Computed values

HSE06 run on alpha-quartz O₂Si, substitutional carbon impurity at the silicon site complexed with the sodium interstitial (C_Si–Naᵢ), charge 0, spin 1/2, about C1 symmetry, nucleus: O with 1 C at 1.38 Å, 1 Si at 1.65 Å and 1 Na at 2.28 Å, 1.38 Å from the atom with the most spin finished: local p-channel spin population (PAW-sphere projection) = 0.055 electrons
HSE06 run on AlN, substitutional titanium impurity at the aluminum site complexed with the hydrogen interstitial (Ti_Al–Hᵢ), charge -1, spin 1/2, about Cs symmetry, nucleus: N with 3 Al at 1.85 to 1.86 Å and 1 Ti at 2.13 Å, 2.13 Å from the atom with the most spin finished: local p-channel spin population (PAW-sphere projection) = 0.003 electrons
HSE06 run on bixbyite In₂O₃, substitutional titanium impurity at the indium site complexed with a substitutional zinc impurity at the indium site (Ti_In–Zn_In), charge +1, spin 1/2, on the In site with 6 O at a mean 2.19 Å and the In site with 6 O at a mean 2.19 Å, about C1 symmetry, nucleus: O with 4 In at 2.15 to 2.29 Å, 2.66 Å from the atom with the most spin (remark: a lower, rearranged state exists) finished: local p-channel spin population (PAW-sphere projection) = 0.082 electrons
HSE06 run on β-Ga2O3 (space group C2/m), Li on Ga's site next to S on O's site, charge -1, spin 1/2, on the Ga site with 4 O at a mean 1.84 Å and the O site with 3 Ga at a mean 1.91 Å, about Cs symmetry, nucleus: O with 3 Ga at 1.83 to 1.95 Å, 2.96 Å from the atom with the most spin, mean of 2 alike (remark: this charge is never the stable one) finished: local p-channel spin population (PAW-sphere projection) = 0.018 electrons
HSE06 run on GaN, substitutional beryllium impurity at the gallium site complexed with a substitutional indium impurity at the gallium site (Be_Ga–In_Ga), charge 0, spin 1/2, about C1 symmetry, nucleus: N with 4 Ga at 1.95 Å, 2.99 Å from the atom with the most spin finished: local p-channel spin population (PAW-sphere projection) = 0.033 electrons
HSE06 run on HfO2 (space group Pca21), C on O's site next to C on O's site, charge +1, spin 1/2, on the O site with 4 Hf at a mean 2.18 Å and the O site with 4 Hf at a mean 2.18 Å, about C1 symmetry, nucleus: O with 4 Hf at 2.12 to 2.26 Å, 2.82 Å from the atom with the most spin (remark: the electron may be partly the host's own) finished: local p-channel spin population (PAW-sphere projection) = 0.010 electrons
HSE06 run on HfO₄Zr (space group Pc, #7), substitutional fluorine impurity at the oxygen site complexed with a substitutional gallium impurity at the hafnium site (F_O–Ga_Hf), polar orthorhombic phase, Hf and Zr in alternate (001) planes, charge +1, spin 1/2, on the O site with 2 Hf and 1 Zr at a mean 2.11 Å, about C1 symmetry, nucleus: O with 1 Ga at 1.95 Å and 2 Zr at 2.05 to 2.20 Å, 2.76 Å from the atom with the most spin (remark: a lower, rearranged state exists) finished: local p-channel spin population (PAW-sphere projection) = 0.023 electrons
HSE06 run on α-Al₂O₃ (space group R3̄c, #167), substitutional carbon impurity at the oxygen site complexed with a substitutional lanthanum impurity at the aluminum site (C_O–La_Al), charge -1, spin 1/2, about C1 symmetry, nucleus: O with 4 Al at 1.85 to 1.95 Å, 2.67 Å from the atom with the most spin finished: local p-channel spin population (PAW-sphere projection) = 0.016 electrons